Computed values

1. non-crystalline In-Ga oxide of metal composition In:Ga = 2:1, In atom (bonded to 5 O and 1 H; to 6 O without the defect; 1.84 Å from the defect) at an O vacancy holding one H (charge -1; as H on metal; the missing O was bonded to 2 In and 1 Ga; nearest metals Ga at 1.6 Å, In at 1.9 Å, In at 2.4 Å, In at 3.1 Å and Ga at 3.1 Å): LAK on r2SCAN geometries (remark: such values missed their lab check, which had only other elements; a learned potential made the glass; metals trap two of the electrons, and in HSE06 such forms are almost never as stable as charge +1) C_Q(¹¹⁵In) 234 MHz
2. In2O3 (amorphous), In atom (bonded to 5 O at 2.07 to 2.26 Å), pristine, quenched model 5: LAK on r2SCAN geometries (remark: such values missed their lab check, which had only other elements; a learned potential made the glass) C_Q(¹¹⁵In) 270 MHz
3. non-crystalline In-Zn oxide of metal composition In:Zn = 2:1, In atom (bonded to 5 O; 2.12 Å from the defect) at an O vacancy holding one H (charge +1; as H on metal; the missing O was bonded to 2 In and 2 Zn; nearest metals Zn at 1.8 Å, Zn at 2.0 Å, In at 2.1 Å, In at 3.0 Å and In at 3.7 Å): HSE06 on r2SCAN geometries (remark: such values missed their lab check, which had only other elements; a learned potential made the glass; includes a lasting rearrangement of the glass) C_Q(¹¹⁵In) -215 MHz
4. In-Ga-Zn oxide (amorphous, 2:3:1 metal atomic ratio), In atom (bonded to 5 O; 2.89 Å from the defect) at an O vacancy (charge +2; the missing O was bonded to 2 In, 1 Ga and 1 Zn; nearest metals In at 2.3 Å, Zn at 2.3 Å, In at 2.9 Å, Ga at 2.9 Å and Ga at 3.4 Å): HSE06 on r2SCAN geometries (remark: such values missed their lab check, which had only other elements; a learned potential made the glass) C_Q(¹¹⁵In) 202 MHz
5. non-crystalline In-Zn oxide of metal composition In:Zn = 1:3, In atom (bonded to 6 O; 3.69 Å from the defect) at interstitial H (charge -1; as H on metal; nearest metals Zn at 1.6 Å, Zn at 1.7 Å, Zn at 2.0 Å, Zn at 2.6 Å and Zn at 3.4 Å): r²SCAN (remark: such values missed their lab check, which had only other elements; a learned potential made the glass; usually not the lowest form at this charge) C_Q(¹¹⁵In) -229 MHz, η (EFG) 0.47
6. In-Ga-Zn oxide (amorphous, 1:1:4 metal atomic ratio), In atom (neighbours O at 2.06, 2.15, 2.23, 2.23 and 2.39 Å; H at 1.83 Å; nearest metal Zn at 3.03 Å; 1.83 Å from the defect) at interstitial H (charge -1; as H on metal; nearest metals In at 1.8 Å, In at 2.1 Å, Zn at 2.2 Å, Zn at 2.4 Å and Zn at 3.2 Å): r²SCAN (remark: such values missed their lab check, which had only other elements; a learned potential made the glass; usually not the lowest form at this charge; the sign means little, as η is near 1) C_Q(¹¹⁵In) -288 MHz, η (EFG) 0.90
7. In-Ga-Zn oxide (amorphous, 1:3:2 metal atomic ratio), In atom (bonded to 6 O at 2.09 to 2.47 Å), pristine, quenched model 6: LAK on r2SCAN geometries (remark: such values missed their lab check, which had only other elements; a learned potential made the glass) C_Q(¹¹⁵In) 251 MHz
8. In-Ga-Zn oxide (amorphous, 10:1:1 metal atomic ratio), In atom (bonded to 5 O; 2.64 Å from the defect) at interstitial H (charge +1; as a hydroxyl; nearest metals In at 2.6 Å, Ga at 2.7 Å, In at 2.7 Å, In at 3.3 Å and In at 3.4 Å): HSE06 on r2SCAN geometries (remark: such values missed their lab check, which had only other elements; a learned potential made the glass; includes a lasting rearrangement of the glass; the sign means little, as η is near 1) C_Q(¹¹⁵In) 214 MHz
9. non-crystalline In-Zn oxide of metal composition In:Zn = 1:2, In atom (bonded to 5 O; 2.64 Å from the defect) at interstitial H (charge +1; as a hydroxyl; nearest metals Zn at 2.4 Å, Zn at 2.4 Å, Zn at 2.5 Å, Zn at 2.6 Å and In at 2.6 Å): r²SCAN (remark: such values missed their lab check, which had only other elements; a learned potential made the glass) C_Q(¹¹⁵In) 379 MHz, η (EFG) 0.08
10. non-crystalline In-Zn oxide of metal composition In:Zn = 5:1, In atom (bonded to 6 O at 2.07 to 2.40 Å), pristine, quenched model 5: LAK on r2SCAN geometries (remark: such values missed their lab check, which had only other elements; a learned potential made the glass) C_Q(¹¹⁵In) -313 MHz
11. amorphous In-Ga-Zn oxide (In:Ga:Zn = 3:2:1), In atom (with a share of the trapped electrons; neighbours O at 2.04, 2.08, 2.18 and 2.24 Å; H at 2.27 Å; nearest metal In at 2.97 Å; 2.27 Å from the defect) at an O vacancy holding one H (charge -1; as H on metal; the missing O was bonded to 1 In, 2 Ga and 1 Zn; nearest metals Ga at 1.8 Å, Ga at 2.2 Å, In at 2.5 Å, Ga at 3.0 Å and Zn at 3.2 Å): HSE06 on r2SCAN geometries (remark: such values missed their lab check, which had only other elements; a learned potential made the glass; it may ionize in a larger cell; metals trap two of the electrons, and in HSE06 such forms are almost never as stable as charge +1; includes a lasting rearrangement of the glass; the sign means little, as η is near 1) C_Q(¹¹⁵In) -357 MHz, η (EFG) 0.86
12. amorphous In-Ga-Zn oxide (In:Ga:Zn = 1:3:6), In atom (bonded to 5 O at 2.04 to 2.35 Å), defect-free, quenched sample 5: LAK on r2SCAN geometries (remark: such values missed their lab check, which had only other elements; a learned potential made the glass) C_Q(¹¹⁵In) -138 MHz
13. non-crystalline In-Zn oxide of metal composition In:Zn = 1:1, In atom (bonded to 4 O; 3.49 Å from the defect) at interstitial H (charge -1; as H on metal; nearest metals Zn at 1.7 Å, Zn at 1.7 Å, Zn at 2.1 Å, In at 3.4 Å and Zn at 3.5 Å): r²SCAN (remark: such values missed their lab check, which had only other elements; a learned potential made the glass; usually not the lowest form at this charge; includes a lasting rearrangement of the glass) C_Q(¹¹⁵In) 401 MHz, η (EFG) 0.07
14. In-Ga-Zn oxide (amorphous, 5:1:6 metal atomic ratio), In atom (bonded to 6 O at 2.10 to 2.27 Å), pristine, quenched model 6: LAK on r2SCAN geometries (remark: such values missed their lab check, which had only other elements; a learned potential made the glass) C_Q(¹¹⁵In) -63 MHz
15. amorphous In-Ga oxide (In:Ga = 3:1), In atom (neighbours O at 2.06, 2.16, 2.23 and 2.27 Å; H at 1.87 Å; nearest metal In at 3.13 Å; 1.87 Å from the defect) at an O vacancy with one H 2.3 Å away (charge -1; as H on metal; the missing O was bonded to 3 In; the metals nearest to the vacant site are In at 1.3 Å, In at 2.0 Å, In at 2.5 Å, In at 3.7 Å and In at 3.8 Å): LAK on r2SCAN geometries (remark: such values missed their lab check, which had only other elements; a learned potential made the glass; the structure isn't a minimum in HSE06; it may ionize in a larger cell; metals trap two of the electrons, and in HSE06 such forms are almost never as stable as charge +1; the sign means little, as η is near 1) C_Q(¹¹⁵In) 278 MHz, η (EFG) 0.92
16. In-Ga-Zn oxide (amorphous, 3:1:1 metal atomic ratio), In atom (bonded to 6 O at 2.04 to 2.53 Å), pristine, quenched model 7: LAK on r2SCAN geometries (remark: such values missed their lab check, which had only other elements; a learned potential made the glass) C_Q(¹¹⁵In) -343 MHz
17. non-crystalline In-Ga oxide of metal composition In:Ga = 1:5, In atom (bonded to 6 O; 3.72 Å from the defect) at an O vacancy (charge +2; the missing O was bonded to 3 Ga; nearest metals Ga at 1.6 Å, Ga at 2.0 Å, Ga at 2.1 Å, In at 2.9 Å and Ga at 3.6 Å): r²SCAN (remark: such values missed their lab check, which had only other elements; a learned potential made the glass) C_Q(¹¹⁵In) -290 MHz, η (EFG) 0.34
18. In-Ga-Zn oxide (amorphous, 2:1:3 metal atomic ratio), In atom (bonded to 4 O; to 6 O without the defect; 2.64 Å from the defect) at an O vacancy (charge +2; the missing O was bonded to 3 In and 1 Zn; nearest metals Zn at 2.1 Å, In at 2.2 Å, In at 2.4 Å, In at 2.6 Å and In at 3.5 Å): r²SCAN (remark: such values missed their lab check, which had only other elements; a learned potential made the glass; includes a lasting rearrangement of the glass) C_Q(¹¹⁵In) -127 MHz, η (EFG) 0.58
19. In-Ga-Zn oxide (amorphous, 2:1:2 metal atomic ratio), In atom (with a share of the trapped electrons; neighbours O at 2.10, 2.13, 2.21 and 2.36 Å; nearest metal In at 2.86 Å; 2.94 Å from the defect) at interstitial H (charge -1; as a hydroxyl; nearest metals In at 2.6 Å, Zn at 2.6 Å, Zn at 2.6 Å, In at 2.7 Å and In at 2.8 Å): HSE06 on r2SCAN geometries (remark: such values missed their lab check, which had only other elements; a learned potential made the glass; it may ionize in a larger cell; metals trap two of the electrons, and in HSE06 such forms are almost never as stable as charge +1) C_Q(¹¹⁵In) 182 MHz, η (EFG) 0.12
20. non-crystalline In-Ga oxide of metal composition In:Ga = 1:2, In atom (bonded to 6 O; 4.00 Å from the defect) at an O vacancy (charge 0; the missing O was bonded to 3 In and 1 Ga; nearest metals In at 1.7 Å, Ga at 2.1 Å, In at 2.3 Å, In at 2.4 Å and Ga at 3.0 Å): LAK on r2SCAN geometries (remark: such values missed their lab check, which had only other elements; a learned potential made the glass) C_Q(¹¹⁵In) -336 MHz
21. amorphous In-Ga-Zn oxide (In:Ga:Zn = 3:1:2), In atom (bonded to 6 O; to 5 O without the defect; 3.57 Å from the defect) at interstitial H (charge -1; as H on metal; nearest metals In at 1.9 Å, In at 2.0 Å, Zn at 2.3 Å, Zn at 2.8 Å and In at 3.2 Å): LAK on r2SCAN geometries (remark: such values missed their lab check, which had only other elements; a learned potential made the glass; usually not the lowest form at this charge) C_Q(¹¹⁵In) -356 MHz
22. In-Ga-Zn oxide (amorphous, 5:1:3 metal atomic ratio), In atom (bonded to 6 O; 3.25 Å from the defect) at an O vacancy (charge +2; the missing O was bonded to 2 In and 2 Zn; nearest metals In at 2.1 Å, Zn at 2.4 Å, In at 2.6 Å, Zn at 2.8 Å and Zn at 2.8 Å): HSE06 on r2SCAN geometries (remark: such values missed their lab check, which had only other elements; a learned potential made the glass; includes a lasting rearrangement of the glass) C_Q(¹¹⁵In) -185 MHz
23. non-crystalline In-Ga oxide of metal composition In:Ga = 1:1, In atom (bonded to 5 O; 2.58 Å from the defect) at interstitial H (charge -1; as a hydroxyl; nearest metals Ga at 2.3 Å, Ga at 2.6 Å, In at 2.6 Å, Ga at 2.7 Å and In at 2.7 Å): HSE06 on r2SCAN geometries (remark: such values missed their lab check, which had only other elements; a learned potential made the glass; metals trap two of the electrons, and in HSE06 such forms are almost never as stable as charge +1; includes a lasting rearrangement of the glass) C_Q(¹¹⁵In) -189 MHz
24. amorphous In-Ga-Zn oxide (In:Ga:Zn = 1:4:1), In atom (bonded to 6 O at 2.12 to 2.34 Å), defect-free, quenched sample 6: r2SCAN with semicore states (remark: such values missed their lab check, which had only other elements; a learned potential made the glass; the sign means little, as η is near 1) C_Q(¹¹⁵In) 129 MHz